DFT results

zirconium titanium carbide ZrTiC2 (P4/mmm); r2SCAN+D3(BJ)-ATM; V/N 12 Å^3/atom
CdInPS (R3m); r²SCAN; V/N 26 Å^3/atom